crystal	space group	system	functional	remark	configurational energy relative to the ordered R-3 structure containing 67% unlike pairs [meV per atom]
Sc2InGaO6	R3	R3 order with 67% unlike pairs	PBEsol	-	-3.627
BaGa2GeO6	R3	R3 order with 33% unlike pairs	LAK	doubtful: it includes the strain energy of another functional's geometry	86.50